crystal, symmetry, case, functional, work function [eV]
tetragonal HfGeTe (1 0 0), P4/nmm, 5.8 Å film, rev-vdW-DF2, 4.5
hexagonal MoNi5 (10-10), P-62m, 7.5 Å film, GGA-PBEsol, 4.9
monoclinic LaY5As6 (0 1 0), C2/m, 6.2 Å film, r²SCAN+SOC, 3.8
cubic Rh6Al2B (1 1 1), Fm-3m, 18.0 Å film, GGA-PBEsol, 5.0